Computed values

Q: What does PBE0-D3(BJ) on r²SCAN+rVV10 geometries give for one CO2 molecule in bridged organosilica glass (SiCOH) with 25% CH2 and 75% O bridges (simulated as Si32C16O48H32) (guest in the most stable position of one cell, its centre 2.94 Å from the nearest atom of the empty glass, nearest guest–host pair O–H at 2.75 Å) (remark: not checked against measurements; the glass is a bond-switching model)?
A: The dissolution energy (referenced to the free gas, negative if favorable) is -0.45 eV.